Computed values

Compound	System	Theory	Remark	Result
α-cristobalite SiO2(101) with 4.9 single silanols per nm²	reaction Hf-O-H* + Zr(NMe2)4 → Hf-O-Zr(NMe2)3* + HNMe2 (next cycle's ligand exchange; following O-H* + HfCl4 → O-HfCl3* + HCl and then O-HfCl3* + H2O → O-HfCl2(OH)* + HCl and then O-HfCl2(OH)* + H2O → O-HfCl(OH)2* + HCl and then O-HfCl(OH)2* + H2O → O-Hf(OH)3* + HCl; the grafted Hf is bonded to one O and one OH of the surface), 1.63 nm² cell	r2SCAN+rVV10	-	ZPE contribution to the surface reaction barrier E_a, referenced to the adsorbed reactant -0.06 eV; zero-point energy correction to the transition-state energy relative to the separated reactants 0.01 eV; ZPE shift of the initial-state adsorption energy (before reaction) 0.07 eV; difference in zero-point energy between the separated products and the separated reactants (products minus reactants) 0.09 eV
4H-SiC(000-1) with H on all other sites	reaction SiHCl(g) → SiHCl* (addition to dangling bonds; the Si atom bridges the two sites) at two neighbouring top atoms (bare C and bare C), A = 0.98 nm² per surface cell	r2SCAN+rVV10	the saddle may be that of another motion	ZPE contribution to the surface reaction barrier E_a, referenced to the adsorbed reactant 0.00 eV; zero-point energy correction to the transition-state energy relative to the separated reactants 0.10 eV